Calculated properties

According to r2SCAN+SOC, Al$_{2}$TaC$_{2}$ in Immm (at 1.5 gigapascals) has a calculated band gap E$_{g}$ of 0.00 eV.